With r2SCAN+rVV10, we obtain for a surface Si atom (bonded to Si and 2 Ge, and to Si of the adsorbate; 1.6 Å below the adsorbate-free surface's top heavy atom) beside reacted Si2H6 (split into SiH3 (on Si) and H4OSi (with OH from the slab, with no bond to the surface)) on (100) surface of Si0.5Ge0.5 with each dimer capped by OH at silicon and H at germanium, the groups alternating sides along the row (coverage 0.82 per nm²) (remark: one random arrangement of the alloy; other products may be lower) a Si–Si bond length of 2.36 angstrom, a smallest bonded Si–Ge distance of 2.40 angstrom, a max. Si-Ge bond distance of 2.45 angstrom and a silicon–silicon bond length to the adsorbed species of 2.33 angstrom.